First-principles data

bare cubic TaN(100), distorted, C atom (bonded to H and 2 C, and to Ta of the surface; C-C 1.40 to 1.43 Å, C-surface Ta 2.74 Å) of intact adsorbed aniline, coverage 0.65 per nm²
functional: RPBE ΔSCF on r²SCAN+rVV10 geometries
remark: its lab check passed, but had no case like this; the thin slab distorts; the surface is metastable, as it has a lower form; the slab is probably too thin, so it may be 0.4 eV off
C 1s XPS peak position on a Fermi-referenced binding-energy scale calibrated with one measured line: 284.55 eV

R-stacked bilayer BN switching from Ab Bc to Ab Ca stacking by interlayer sliding, P⊥ = 8 GPa, sites bottom → top, anions uppercase
functional: r²SCAN+rVV10
remark: not checked against measurements
fixed lattice constant (a = a_monolayer): 2.498 Å
change in the electrostatic potential step (top vacuum minus bottom vacuum): -577.8 mV
switchable vertical polarization in 2D (half the absolute difference in areal dipole density between the two states): 2.558 pC/m
interlayer sliding barrier: 13.64 meV per unit cell
barrier height per unit area along the sliding path: 2.523 meV Å⁻²
ideal interlayer shear strength: 869 MPa